Simulation summary

HSE06 predicts that the Zn-vacancy pair (Zn_Ga–V_As) in ZB GaAs (charge -1, spin 1/2, about Cs symmetry, nucleus: As with 4 Ga at 2.44 to 2.52 Å, 5.96 Å from the atom with the most spin, mean of 2 alike) (remark: this charge is never the stable one; the isotropic part lacks core polarization; in a test radical the isotropic part was over 25% off the all-electron value) has an isotropic hyperfine coupling to arsenic-75 of 117 MHz and a ⁷⁵As anisotropic hyperfine constant b (A∥ = a + 2b) of 7.55 MHz.